Computed values

When Mg2Sc2Cu (#139) (-1.5% [100] uniaxial strain) is calculated with DFT (PBEsol) (remark: without LO-TO splitting), the highest zone-center phonon frequency is 259 cm⁻¹.
We ran DFT-LDA on ZnN2F2 (C2/m) (remark: without LO-TO splitting) and found that its highest zone-center phonon frequency is 2471 cm⁻¹.
We ran HSE06 hybrid DFT on cubic titanium monocarbide (-1.5% [001] uniaxial strain) (remark: without LO-TO splitting) and found that its highest zone-center phonon frequency is 571 cm⁻¹.
When LiAgB2Se4 (#82) (in the LiAgB2S4 lattice) is calculated with HSE06 hybrid DFT (remark: without LO-TO splitting), the highest zone-center phonon frequency is 727 cm⁻¹.
When AgMgCuS2 (#49) (under 1.5 GPa) is calculated with DFT (PBEsol) (remark: without LO-TO splitting), the highest zone-center phonon frequency is 387 cm⁻¹.
When ordered Mg0.8Zn0.2S (#119) is calculated with DFT (PBEsol) (remark: without LO-TO splitting), the highest zone-center phonon frequency is 416 cm⁻¹.
When Co2AlSi2 (#164) (ε_biax = +1.5% in the (10-10) plane, all other strains zero) is calculated with r2SCAN meta-GGA (remark: without LO-TO splitting), the highest zone-center phonon frequency is 408 cm⁻¹.
We ran r2SCAN meta-GGA on Cu2SnTe3 (#44) (ε_biax = +1.6% in the (001) plane) (remark: without LO-TO splitting) and found that its highest zone-center phonon frequency is 180 cm⁻¹.
When Zr2MoIn (#123) is calculated with DFT (PBEsol) (remark: without LO-TO splitting), the highest zone-center phonon frequency is 222 cm⁻¹.
We ran DFT (PBEsol) on Cr5Pt (#65) (remark: doubtful; without LO-TO splitting) and found that its highest zone-center phonon frequency is 300 cm⁻¹.
When Nb2Ta (C2/m) (+1% uniaxial strain along [100]) is calculated with r2SCAN meta-GGA (remark: without LO-TO splitting), the highest zone-center phonon frequency is 191 cm⁻¹.
When ordered AlAs0.25Sb0.75 (#38) is calculated with r2SCAN meta-GGA (remark: without LO-TO splitting), the highest zone-center phonon frequency is 356 cm⁻¹.
When AlSe (R-3m) is calculated with HSE06+D3 (remark: without LO-TO splitting), the highest zone-center phonon frequency is 468 cm⁻¹.
We ran MACE-MPA-0+D3(BJ) (machine-learned potential) on barium aluminum tantalate (Ba2AlTaO6) (#225) (remark: without LO-TO splitting) and found that its highest zone-center phonon frequency is 762 cm⁻¹.
When CaRuPb2O6 (R-3) is calculated with DFT (PBEsol) (remark: without LO-TO splitting), the highest zone-center phonon frequency is 683 cm⁻¹.
We ran DFT-LDA on Mg4As2O (#139) (remark: without LO-TO splitting) and found that its highest zone-center phonon frequency is 527 cm⁻¹.
We ran HSE06 hybrid DFT on Hf2RhAu3 (#99) (remark: without LO-TO splitting) and found that its highest zone-center phonon frequency is 171 cm⁻¹.
We ran DFT (PBEsol) on Ca6SnPbNF (#216) (remark: without LO-TO splitting) and found that its highest zone-center phonon frequency is 422 cm⁻¹.
We ran rVV10 on ZrPtS4 (#8) (remark: without LO-TO splitting) and found that its highest zone-center phonon frequency is 339 cm⁻¹.
When CdZn3Se3Te (R3m) is calculated with Stillinger-Weber (force field) (remark: without LO-TO splitting), the highest zone-center phonon frequency is 321 cm⁻¹.
When TlTeS (P1) is calculated with r2SCAN meta-GGA (remark: without LO-TO splitting), the highest zone-center phonon frequency is 330 cm⁻¹.
We ran r2SCAN meta-GGA on LaYPt2 (#38) (ε_biax = -0.8% in the (001) plane) (remark: without LO-TO splitting) and found that its highest zone-center phonon frequency is 149 cm⁻¹.
When CoPd5 (P-62m) (+2.25% biaxial strain in the (10-10) plane) is calculated with DFT (PBEsol) (remark: without LO-TO splitting), the highest zone-center phonon frequency is 212 cm⁻¹.
We ran HSE06 hybrid DFT on Zr3Si3N8 (#166) (remark: without LO-TO splitting) and found that its highest zone-center phonon frequency is 914 cm⁻¹.
When ScAg3As2O8 (#12) (under 8 GPa) is calculated with HSE06 hybrid DFT (remark: without LO-TO splitting), the highest zone-center phonon frequency is 910 cm⁻¹.
When TlPd5As (#123) is calculated with r2SCAN meta-GGA (remark: without LO-TO splitting), the highest zone-center phonon frequency is 226 cm⁻¹.
When ReMoS3Te (P3m1) is calculated with optB88-vdW (remark: without LO-TO splitting), the highest zone-center phonon frequency is 435 cm⁻¹.
When CuIn4AlTe8 (P-42m) is calculated with HISS+SOC (remark: without LO-TO splitting), the highest zone-center phonon frequency is 324 cm⁻¹.
We ran r2SCAN meta-GGA on YFe2Ga2C (#123) (ε_biax = +3% in the (001) plane) (remark: without LO-TO splitting) and found that its highest zone-center phonon frequency is 419 cm⁻¹.
We ran HSE06 hybrid DFT on NbPd4 (#87) (ε_biax = -1% in the (001) plane) (remark: without LO-TO splitting) and found that its highest zone-center phonon frequency is 206 cm⁻¹.
We ran r2SCAN meta-GGA on RbZnLuBr6 (P312) (remark: without LO-TO splitting) and found that its highest zone-center phonon frequency is 184 cm⁻¹.
We ran r2SCAN meta-GGA on NiCu3Ag2 (#164) (-1% [0001] uniaxial strain) (remark: without LO-TO splitting) and found that its highest zone-center phonon frequency is 274 cm⁻¹.